First-principles data

- trigonal V2Tl3RbO7 [P-3m1]: DFT (r2SCAN) crystallographic density D_x 6.29 g/cm3, energy relative to competing phases -13 meV per atom, E_coh per atom 4.80 eV/atom
- tetragonal Pt4Mg2As [P4/mmm]: DFT (r2SCAN) crystallographic density D_x 13.25 g/cm3, energy relative to competing phases 118 meV per atom, E_coh per atom 4.75 eV/atom, electronic density of states at the Fermi level N(E_F) 0.23 per eV per atom
- monoclinic GaCo35Y11CeB24 [Cm]: DFT (r2SCAN) crystallographic density D_x 7.46 g/cm3, energy relative to competing phases 56 meV per atom, E_coh per atom 5.47 eV/atom, electronic density of states at the Fermi level N(E_F) 0.20 per eV per atom
- monoclinic Sr4Ba2C9 [C2/m]: DFT (r2SCAN) crystallographic density D_x 4.41 g/cm3, energy relative to competing phases 14 meV per atom, E_coh per atom 5.46 eV/atom
- cubic CoCaGe3 [Pm-3n]: DFT (r2SCAN) crystallographic density D_x 6.19 g/cm3, E_coh per atom 4.02 eV/atom, electronic density of states at the Fermi level N(E_F) 0.289 per eV per atom
- Ni2Sn [P63/mmc]: DFT (r2SCAN) crystallographic density D_x 9.57 g/cm3, energy relative to competing phases 81 meV per atom, electronic density of states at the Fermi level N(E_F) 0.60 per eV per atom
- AlP [Fd-3]: DFT (r2SCAN) crystallographic density D_x 1.41 g/cm3, energy relative to competing phases 356 meV per atom, E_coh per atom 3.89 eV/atom; vs experiment: AlP (F-43m): cohesive energy 4.26 eV per atom (bulk 3D crystal); AlP (cubic, F-43m): density 2.4 g/cm³ (300 K)
- orthorhombic TiK2Cl4 [Pbam]: r²SCAN+U crystallographic density D_x 2.30 g/cm3, energy relative to competing phases 7 meV per atom
- Ir2Ga [C2/m]: DFT (r2SCAN) crystallographic density D_x 17.81 g/cm3, E_coh per atom 5.92 eV/atom, electronic density of states at the Fermi level N(E_F) 0.673 per eV per atom
- orthorhombic RhMnGe [Ima2]: DFT (r2SCAN) crystallographic density D_x 8.68 g/cm3, energy relative to competing phases -81 meV per atom, E_coh per atom 4.71 eV/atom, electronic density of states at the Fermi level N(E_F) 0.37 per eV per atom
- rhombohedral HfYN2 [R-3m]: DFT (r2SCAN) crystallographic density D_x 9.52 g/cm3, E_coh per atom 6.99 eV/atom, electronic density of states at the Fermi level N(E_F) 0.212 per eV per atom
- cubic Cu3Ba4O7 [I-43m]: r²SCAN+U crystallographic density D_x 6.15 g/cm3, energy relative to competing phases 88 meV per atom